Calculated properties

r2SCAN+rVV10 predicts that a free-standing (211) film of 5 cation layers cut from antipolar orthorhombic (Pbca) Hf0.5Zr0.5O2 (indexed on a 10.0 × 5.2 × 5.1 Å cell, Hf and Zr in alternate planes, at +1.5% biaxial strain, bare) (remark: not checked against measurements; it may have no barrier to the lower form; only metastable) has a mean bond length in cation plane 1 from the higher-E_vac surface of 2.123 Å, a mean bond length in cation plane 2 from the higher-E_vac surface of 2.150 Å, a mean bond length in cation plane 3 from the higher-E_vac surface of 2.151 Å, a mean bond length in cation plane 4 from the higher-E_vac surface of 2.150 Å and a mean bond length in cation plane 5 from the higher-E_vac surface of 2.123 Å.